- (010)-oriented orthorhombic Co2YLa surface (Amm2), 10.0 Å thin film: DFT-HSE06 calculated bandgap 0.00 eV
- orthorhombic Ti5Hf5Ge6 (Amm2), V_Ge^× center (site 3 of 4), 32-atom simulation cell: SG4 average DOS within approximately ±0.4 eV of the Fermi level 0.744 states/eV per atom
- (010)-oriented orthorhombic Zr4HfCN4 surface (Imm2), 4.6 Å thin film: DFT-HSE06 calculated bandgap 0.00 eV
- trigonal Sn2Ge3C (P3m1), N_C center, substitution level 1/4: DFT-PBEsol substitution energy -0.99 eV